First-principles data

With DD-PBE0 on HSE06 geometries, we obtain for the point defect Tc_Sn in rutile SnO2 (charge 0, spin 3/2, about D2h symmetry) a net spin magnetization summed over all O sites of 0.51 electrons, a net spin magnetization summed over all Sn sites of 0.05 electrons and a net spin magnetization summed over all Tc sites of 2.45 electrons.
Calculations on the point defect Ru_Zr in monoclinic ZrO2 (P21/c) (net charge 0, spin quantum number 1, approx. C1 local symmetry) with DD-PBE0 on HSE06 geometries yield a net spin magnetization summed over all O sites of 0.40 electrons, a net spin magnetization summed over all Ru sites of 1.57 electrons and a net spin magnetization summed over all Zr sites of 0.03 electrons.